O vacancy near the amorphous Al2O3/amorphous InGaZn4O7 interface (1.0 Å into the amorphous InGaZn4O7 from interface 1, at a site bonded to 1 Al + 2 Ga + 1 Zn) was studied in TASK (remark: one site in one model; the glass itself may hold the carrier; not converged with the cell's size; a lower structure may be missing; the same calculation in HSE06 missed its lab check), where its thermodynamic transition level ε(+2/0) relative to the valence band maximum of amorphous InGaZn4O7 equals 1.92 eV.
the Σ9 (114)[1-10] symmetric tilt grain boundary in bcc W (pulled along its normal at 0 K with the lateral lattice held, 34-site bicrystal 4.5 Å across at its narrowest with boundaries 13 Å apart, 450 eV cutoff) was studied in r2SCAN meta-GGA, where its mean lateral stress (at the highest normal stress, tension positive) equals 18.7 GPa and its shear stress on the boundary plane (at the highest normal stress) equals 0.0 GPa.
Within HISS, interstitial Cl in a-InGaZnO4 cooled at a rate of 3 K ps⁻¹ (at a site where it rests at charge -1 as a chloride ion, with Cl bonded to In at 2.64 Å, Ga at 2.65 Å, Fermi level at the conduction band minimum, against ½Cl2) (remark: a learned potential made the glass; not checked against measurements; one site in one model) is found to have a defect formation energy E^f[X^q] for q = -1 of -1.55 eV.
gaseous BeO (name: beryllium monoxide) was studied in binary-encounter-Bethe (BEB) theory on Hartree-Fock orbitals with an ωB97M-V threshold (remark: not checked against measurements), where its electron-impact total ionization cross section (TICS) at 10 eV equals 0.00681 Å², its electron-impact total ionization cross section (TICS) at 12 eV equals 0.423 Å², its electron-impact total ionization cross section (TICS) at 15 eV equals 1.14 Å², its electron-impact total ionization cross section (TICS) at 20 eV equals 2.13 Å², its electron-impact total ionization cross section (TICS) at 30 eV equals 3.28 Å² and its electron-impact total ionization cross section (TICS) at 50 eV equals 4.16 Å².
The Hg(Si) defect in 4H-SiC (on the hexagonal site of Si, net spin 3 μB at charge +1 and 2 μB at charge 0) was studied in HSE06 hybrid DFT (remark: such barriers missed their lab check, and real ones can be far lower), where its height of the crossing point above the initial-state minimum in the configuration coordinate diagram, hole capture at q = 0 equals 0.08 eV and its non-radiative hole-capture barrier by Marcus theory, starting from charge state 0 equals 0.06 eV.
an O vacancy defect near the interface of an amorphous Al2O3 film with a β-Ga2O3(-201) substrate (0.7 Å into the amorphous Al2O3 from interface 2, at a site bonded to 2 Al + 2 Ga, Fermi level at the VBM of β-Ga2O3, against O2 molecules) was studied in HSE06 hybrid DFT (remark: one site in one model; a lower structure may be missing; not checked against measurements), where its E^f (q = +2) equals -2.08 eV.
The reaction [C5H9O2]* + Hf(NMe2)4 → NMe2* + [C5H9O2]Hf(NMe2)3 (Hf(NMe2)4 = tetrakis(dimethylamido)hafnium) at a full inhibitor layer of pivalic acid (bound by tBuCOOH + NH2* → C5H9O2* + NH3; 3.4 per nm²), less one molecule per cell, on NH2/NH-terminated amorphous Si3N4 (4.3 NH2/nm², 4.3 NH/nm²) (1.16 nm² cell, gas at 10 Pa) was studied in transition-state theory on optB88-vdW//r2SCAN+rVV10 (remark: not checked against measurements; from a constrained structure, not a true saddle; its edge-sharing tetrahedra may be unusually reactive; one patch of a glass that a learned potential made; the slab has a lower form; with estimated vibrations), where its common logarithm of the forward reaction rate coefficient (per second, from the adsorbed state) at 250 °C equals -27.6.
Within PBE0-D3(BJ) on r2SCAN+rVV10 geometries, the reaction Al-N + NH3 → Al-NH2 + H-N of one molecule with one Al-N bond in AlN glass (at one 1.86 Å bond picked for a low product, with the attacked Al bonded to 4 N, and the leaving N to 4 Al at angles of 94°, 101° and 139° to the bond) (remark: barely checked against measurements; a learned potential made the glass; other bonds change too; probably about 0.2 eV too low, to judge by coupled cluster on molecules; the search is unsure in glasses with a metal; next to no barrier is left with zero-point energy; the attacked bond doesn't fully break) is found to have an energy barrier relative to the most stable pre-reaction complex at the bond of 0.14 eV.
Within DFT (PBEsol), the band of the wag of CH2 bonded to C and N (mixed with the umbrella of CH3 bonded to C; 3 modes per cell) at the reacting site after the step N-H* + Hf(NEtMe)4 → N-Hf(NEtMe)3* + HNEtMe on α-cristobalite SiO2(101) surface with 4.9 NH2/nm² (1.6 nm² cell) (remark: not checked against measurements; one of several forms of this termination; the product may have lower forms) is found to have a per-cell infrared absorption intensity for light polarized normal to the surface of 5.5 km/mol.
gaseous SiOCl2⁻ (doublet, anion of: dichlorooxosilicon) was studied in ωB97X-D3(BJ), where its harmonic frequency ω_1 (of 6 modes, lowest first) equals 162 1/cm, its harmonic frequency ω_2 (of 6 modes, lowest first) equals 229 1/cm, its harmonic frequency ω_3 (of 6 modes, lowest first) equals 290 1/cm, its harmonic frequency ω_4 (of 6 modes, lowest first) equals 428 1/cm, its harmonic frequency ω_5 (of 6 modes, lowest first) equals 445 1/cm and its harmonic frequency ω_6 (of 6 modes, lowest first) equals 1142 1/cm.
Within r2SCAN+rVV10 on rescaled PBEsol geometries, the (6 -1 1) surface of NiAl (Pm-3m) (unreconstructed, vicinal to Al-ended (100), lowest-energy edge termination in PBEsol at midway chemical potentials, whose least coordinated atom is Al with 7 neighbours, with 1 fewer Al atom per period than the crystal and its terraces would have) (remark: not checked against measurements) is found to have an electron work function of 4.2 eV.
Within binary-encounter-Bethe (BEB) theory on Hartree-Fock orbitals with an ωB97M-V threshold, gaseous S(NH2)2 (name: diamidosulfur) (remark: not checked against measurements) is found to have an electron-impact total ionization cross section (TICS) at 70 eV of 8.61 Å², an electron-impact total ionization cross section (TICS) at 100 eV of 8.36 Å², an electron-impact total ionization cross section (TICS) at 200 eV of 6.61 Å², an electron-impact total ionization cross section (TICS) at 500 eV of 3.87 Å² and an electron-impact total ionization cross section (TICS) at 1000 eV of 2.34 Å².
The band of the O-H stretch of hydrogen-bonded OH bonded to two Hf (3 modes per cell) on hydroxylated monoclinic HfO2(-111) with terminal OH, bridging OH and H2O densities of 2.3, 2.3 and 2.3 nm⁻² respectively (1.3 nm² cell) was studied in DFT (PBEsol) (remark: such values missed their lab check in r2SCAN+rVV10), where its intensity-weighted mean harmonic frequency equals 3353 1/cm.
Within DFT (PBEsol), polar orthorhombic (Pca21) ZrO2 with Ca on 9.38% of the cation sites and compensating vacancies on 4.69% of the O sites (stress-free, one quasi-random Zr29Ca3O61 cell, single domain, axis 1 the long one and 3 along the polarization as counted from fluorite) (remark: not checked against measurements; the polar phase is strongly distorted) is found to have an e31 of -0.29 C/m², an e32 of -0.91 C/m², an e15 of 0.09 C/m² and an e24 of 0.85 C/m².
Within r2SCAN meta-GGA, gallium-doped tetragonal ZrO2 (space group P42/nmc) with Ga on 6.25% of its cation sites and compensating vacancies on 1.56% of its O sites (clamped to the polar phase's (001) plane at -1% biaxial strain, in its own lowest orientation, one quasi-random Zr30Ga2O63 cell) (remark: not checked against measurements) is found to have a shortest lattice parameter of the pseudocubic cell of 5.011 Å, a middle pseudocubic lattice parameter of 5.102 Å and a longest cell edge in the pseudocubic setting of 5.228 Å.
Within HSE06 hybrid DFT, an N DB (backed by 2 Si) near the Si(001)/nitrided SiO2 interface (1.9 Å into the amorphous SiO2 from interface 2, total charge 0, reaction: N-H + H′2 → N-H′ + HH′) (remark: one path at one site in one model; this method missed its lab check) is found to have a forward reaction barrier of 3.60 eV, an E_a,rev of 3.60 eV and an energy of reaction (final minus initial state) of 0.00 eV.
Within DFT (PBEsol), Ni segregated at the Σ5 (310)[001] symmetric tilt grain boundary in fcc Cu (one solute atom per 0.81 nm²) (remark: only its sign in r2SCAN was checked against measurements) is found to have a solute-induced change in the work of separation per solute atom in the Rice-Wang model, lowest-energy site on either fracture surface (negative = embrittling) of -0.01 eV.
Within CCSD(T)//ωB97X-D3(BJ), the gas-phase ligand-exchange reaction TiF4 + SiCl4 → TiClF3 + SiCl3F (remark: not checked against measurements; its basis overbinds saddles with such heavy atoms, so the barrier is probably too low) is found to have an enthalpy of the singlet transition state relative to the separated reactants at 298 K of 74.5 kJ/mol.
The Na(Al) defect in ordered In0.75Al0.25As (#215) (an ordered alloy, with the pure elements as reservoirs) was studied in HSE06 hybrid DFT (remark: not checked against measurements), where its formation energy ΔE_f with the Fermi level at the center of the bandgap equals 2.69 eV, its equilibrium charge state for a mid-gap Fermi level equals -2 e, its formation energy in the 0 charge state with the Fermi level at the valence band maximum equals 2.86 eV and its formation energy in the -2 charge state with the Fermi level at the valence band maximum equals 3.72 eV.
The Mg(W) defect in WO3 (tungsten oxide) (#14) (in the growth that favours it most, with chemical potentials relative to the elements of -5.58 eV for Mg and -5.96 eV for W) was studied in r2SCAN with HSE06 band edges (remark: not checked against measurements), where its formation energy ΔE_f with the Fermi level at the center of the bandgap equals 5.39 eV.
Within scalar-relativistic Hartree-Fock, an isolated pair of neutral Cr and Tl atoms (lowest electronic state found, spin-unrestricted) (remark: unlike r2SCAN's) is found to have a net number of unpaired spins at a separation of 1.4 Å of 7, a net number of unpaired spins at a separation of 1.5 Å of 7, a net number of unpaired spins at a separation of 1.6 Å of 7, a net number of unpaired spins at a separation of 1.8 Å of 7, a net number of unpaired spins at a separation of 2 Å of 7 and a net number of unpaired spins at a separation of 2.2 Å of 7.
Within r2SCAN+rVV10, (Mg, Hf) co-doped layered hexagonal AlN with 25% Mg and 25% Hf on the cation sites, layers held flat (stress-free, one quasi-random Al24Mg12Hf12N48 cell) is found to have an effective coordination number (ECN) of N of 4.5 and a mean bond length at N sites of 2.033 Å.
the NiSi(010) surface step H2O(ad) → OH(ad) + H(ad) (Ni/Si-terminated, cell edges b < a < c) was studied in rev-vdW-DF2 (remark: this method missed its lab check), where its forward barrier E_a,fwd, referenced to the adsorbed reactant equals 0.15 eV and its transition-state energy referenced to the vapour-phase reactant equals -0.45 eV.
A surface O atom (bonded to 4 Zn; 2.6 Å below the surface's top heavy atom; one of 8 alike) of hydroxylated wurtzite ZnO(10-10), with 3.0 terminal OH, 3.0 bridging OH and 3.0 H2O per nm² was studied in PBEsol ΔSCF on r2SCAN+rVV10 geometries, where its O 1s ionization potential (IP, relative to vacuum, aligned to one experimental line) equals 535.05 eV and its O 1s CLS relative to the substrate component equals 0.00 eV.
Within PBEsol ΔSCF on HSE06 geometries, an O atom (bonded to 2 Si at 1.59 to 1.62 Å with an angle of 133°; 4.9 Å from the defect's centre; 4.7 Å into the amorphous SiO2 from the interface) at an O vacancy (charge 0; 4.4 Å into the amorphous SiO2 from the interface) in a stack of amorphous InGaZnO4 with an amorphous SiO2 overlayer (model #2) (remark: atoms' shifts narrowly missed their lab check; one small model of the interface; includes this model's interface dipole) is found to have an O 1s chemical shift from the average binding energy in the bulk-like region of the amorphous InGaZnO4 in the absence of the defect of 1.92 eV, a ΔE_init(O 1s) relative to the mean binding energy inside defect-free a-InGaZnO4 of 0.12 eV and a final-state shift ΔE_FS(O 1s) vs. the mean line inside a-InGaZnO4 without the defect of 1.80 eV.
C on As's site in free-standing monolayer arsenene (buckled honeycomb) was studied in r2SCAN+rVV10, where its thermodynamically stable charge state with the Fermi level at mid-gap equals 0.00 e.
Within B2GP-PLYP-D3(BJ)//ωB97X-D3(BJ), the gas-phase ion-pair formation e⁻ + InH2(NH2) → InH(NH2)⁺ + H⁻ + e⁻ (remark: not checked against measurements; a structure keeps a stray imaginary mode) is found to have a thermochemical threshold E_th(0 K) of 9.07 eV.
Within BEEF-vdW on rescaled rev-vdW-DF2 geometries, C at a subsurface interstitial site of Al-terminated θ-CuAl2(001) (1.4 C atoms/nm², most stable site up to 2.15 Å deep) (remark: the same calculation in rev-vdW-DF2 missed its lab check on pure metals) is found to have a C absorption energy relative to CH4(g) − 2 H2(g) (negative if exothermic) of 2.70 eV and a relative energy vs. surface C of 0.59 eV.
wurtzite Al0.75Sc0.25N with hafnium substituted on 6.25% of cation sites and a compensating cation-vacancy concentration of 2.08% of cation sites (stress-free, one quasi-random Al32Sc12Hf3N48 cell) was studied in r2SCAN+rVV10, where its piezoelectrically stiffened longitudinal sound velocity along the c axis equals 8.34 km s⁻¹.
Within rev-vdW-DF2, the reaction 31 Ni(CH2CHCH2)Cp(g) + 12 SiCl4(g) + 55 H2(g) → Ni31Si12(s) + 31 CpH(g) + 31 CH3CHCH2(g) + 48 HCl(g) (remark: this method missed its lab check, putting depositions too far uphill) is found to have a ΔE_elec of reaction of -15.59 eV, a thermodynamic driving force as ΔG of reaction at 200 °C, each gas at 1 bar of -26.61 eV, a thermodynamic driving force as ΔG of reaction at 300 °C, each gas at 1 bar of -29.96 eV and a thermodynamic driving force as ΔG of reaction at 400 °C, each gas at 1 bar of -33.05 eV.
the gas-phase dissociative ionization e⁻ + WCl2 → WCl⁺ + Cl + 2 e⁻ was studied in CCSD(T)//ωB97X-D3(BJ) (remark: not checked against measurements; a ground state's spin is unsure), where its thermochemical threshold E_th(0 K) equals 12.39 eV.
MoOBr3 adsorbed on the Si-terminated (10-11) surface of hexagonal MoSi2 was studied in detailed balance with unit sticking on r2SCAN+rVV10//rev-vdW-DF2 (remark: the same calculation in rev-vdW-DF2 missed its lab check on binding energies; the surface itself rearranges; some starts fell apart, so it may be short-lived), where its common logarithm of the desorption rate coefficient k_des in s⁻¹ at 200 °C equals -18.4, its common logarithm of the desorption rate coefficient k_des in s⁻¹ at 300 °C equals -11.8 and its common logarithm of the desorption rate coefficient k_des in s⁻¹ at 400 °C equals -7.3.